LaNbO4 (310) surface in I41/amd | r2SCAN+rVV10 | surface formation energy: 0.83 J/m²
HfZrO4 in P21/c | HSE06 | computed Eg: 5.39 eV
GaRe2O6 in P-31m | r²SCAN | V/N: 10.2 Å³ per atom
WMoTe4 in P-6m2 | r2SCAN+rVV10 | magnetization M: 0.00 μ_B/atom